Calculated properties

NbTiHfN3 [P3m1], (11-20)-oriented surface, 9.3 Å thick film / MS0 / N(E) within ~0.2 eV of EF 0.444 states/eV per atom
ZnNiCoTi [F-43m] / OFR2 (remark: doubtful: it includes the strain energy of another functional's geometry) / heat of formation -0.37 eV/atom
ZnPd3Ca2 [R-3m] / r²SCAN / lattice parameter a 5.600 angstrom / unit cell dimension c 12.35 angstrom
AlZnCoRh [F-43m], neutral Al vacancy (V_Al), simulation box of 32 atoms / OFR2 / N(E) within ~0.4 eV of EF 0.599 states/eV per atom / spin polarization near the Fermi level -41.04 % / total spin magnetic moment of the cell 5.73 Bohr magnetons / largest atomic spin magnetic moment 1.240 Bohr magnetons
NiPt3RhW [Cmcm] / TM (remark: doubtful: it includes the strain energy of another functional's geometry) / heat of formation -0.14 eV/atom
Y5Ge6 [Cmmm], Si at the Ge position (Si_Ge) (9-fold site), substituted fraction x = 1/18 / LDA (remark: doubtful: it includes the strain energy of another functional's geometry) / substitution energy 0.14 eV
Pd2Si [P31m], Sn substituting for Pd (4-fold site), 1 in 18 / r2SCAN+SOC / N(E) within ~0.4 eV of EF 0.236 states/eV per atom
Cu2NpGe2 [I4/mmm], Mn at the Cu position (Mn_Cu), substituted fraction x = 1/10 / PBEsol / lattice parameter a 4.000 angstrom / unit cell dimension c 10.21 angstrom / ⟨d⟩ from the doped site to its 4 NNs 2.389 angstrom / volumetric strain based on volume per atom 0.129 %
Hf3CSb [Cmcm], (100) surface, 5.2 Å film / rev-vdW-DF2 / N(E) within ~0.2 eV of EF 0.938 states/eV per atom
Nb6VPd [I4/mmm] / r²SCAN / lattice parameter a 4.605 angstrom / unit cell dimension c 12.89 angstrom
RuRh2Pt [I4/mmm], (100) surface, 3.8 Å film / PET-OMat-S (machine-learned potential) / specific surface energy 2.40 J/m^2
PtS [P42/m] / SCAN (remark: doubtful: it includes the strain energy of another functional's geometry) / heat of formation -0.54 eV/atom [expt.: PtS (P42/mmc): formation enthalpy -83.7 kJ/mol (powder, 298 K)]
CoRb5TeO2 [P4/mmm] / TASK / largest atomic spin magnetic moment 1.966 Bohr magnetons
NiCu2GeO5 [C2/m] / PET-OMat-S (machine-learned potential) / shear modulus (VRH average) 40.58 GPa / VRH Young's modulus 108.0 GPa / maximum phonon frequency at Γ (simulation cell) 758.1 1/cm / νH 0.331 / longitudinal acoustic velocity (polycrystalline average) 5.585 km s⁻¹ / aggregate shear-wave velocity VS 2.807 km s⁻¹
Hg3CdS2TeSe [Amm2] / PET-MAD-S 1.6 (machine-learned potential) / heat of formation -0.33 eV/atom
HfN [P63/mmc], (10-10)-oriented surface, 8.1 Å thick film / r²SCAN / calculated bandgap energy 0.00 eV [expt.: bulk HfN (Fm-3m): band gap 0 eV (a metal, no gap)]
Bi2FeZr6 [P31m], neutral Zr vacancy (V_Zr) (14-fold site), relative to the pure elements, supercell of 27 atoms / LDA (remark: doubtful: it includes the strain energy of another functional's geometry) / energy of formation 3.12 eV
GaZr4C2 [Cmcm], neutral Ga vacancy (V_Ga), simulation box of 42 atoms / HSE06 / N(E) within ~0.4 eV of EF 0.425 states/eV per atom
cubic antiperovskite SnCa3O, C at the O position (C_O), substituted fraction x = 1/8 / TM (remark: doubtful: the moment doesn't fit the electron count, so bands are partly filled on this k-mesh) / total spin magnetic moment of the cell 1.22 Bohr magnetons / largest atomic spin magnetic moment 0.132 Bohr magnetons
AlIrTh [P-62m], (10-10)-oriented surface, 12.3 Å thick film / r2SCAN+D3(BJ) / specific surface energy 1.90 J/m^2
ZrInAgTe3 [P21/m], (0 1 0)-oriented surface, 4.1 Å thick film / PBEsol / mean nearest-neighbour distance 2.753 angstrom / slab thickness between the outermost nuclei 3.662 angstrom / shortest interatomic distance 2.696 angstrom
ZrVS2Se2 [P2/m], sheet, 2 layers / r2SCAN+D3(BJ) / N(E) within ~0.2 eV of EF 0.298 states/eV per atom / spin polarization near the Fermi level 76.48 % / largest atomic spin magnetic moment 1.326 Bohr magnetons
Mo2TiHfN4 [C2/m], (0 1 0)-oriented surface, 4.3 Å thick film / LDA / calculated bandgap energy 0.00 eV
Zr3SSe4Te [P3m1], neutral Te on the Se site (Te_Se) (site 3 of 4), relative to the pure elements, supercell of 36 atoms / r²SCAN (remark: doubtful: it includes the strain energy of another functional's geometry) / energy of formation 0.89 eV